rhombohedral InMo3Re3Te6Se2 [R3, #146], point defect H_i
functional: the study of a defect (r2SCAN+rVV10, against HSE06's band edges)
defect's formation energy in mid-gap, under the growth that favours it: 1.63 eV

Cd4SeS3 [R-3m], Cl on S's site
functional: the study of a defect (r2SCAN, against HSE06's band edges)
defect's formation energy in mid-gap, under the growth that favours it: -0.79 eV

Mg2P2Se6 [C2/m], Si on P's site
functional: the study of a defect (r2SCAN+rVV10, against HSE06's band edges)
defect's formation energy in mid-gap, under the growth that favours it: 0.06 eV

rhombohedral PbNdMgTaO6 [R3, #146], point defect N_O
functional: the study of a defect (r2SCAN, against HSE06's band edges, with one trapped carrier's self-interaction removed)
defect's formation energy in mid-gap, under the growth that favours it: 2.38 eV

Nd3BeAlS7 [P63], P on S's site
functional: the study of a defect (r2SCAN, against HSE06's band edges)
defect's formation energy in mid-gap, under the growth that favours it: 0.81 eV

orthorhombic AuVO3 [Pbcm, #57], point defect H_i
functional: the study of a defect (r2SCAN+rVV10, against HSE06's band edges)
defect's formation energy in mid-gap, under the growth that favours it: 1.09 eV

orthorhombic Ca2Sc2O5 [Pnma, #62], point defect N_O
functional: the study of a defect (r2SCAN, against HSE06's band edges)
defect's formation energy in mid-gap, under the growth that favours it: 1.62 eV

monoclinic Sm6Ge2RuS14 [P21, #4], point defect H_i
functional: the study of a defect (r2SCAN, against HSE06's band edges)
defect's formation energy in mid-gap, under the growth that favours it: 1.53 eV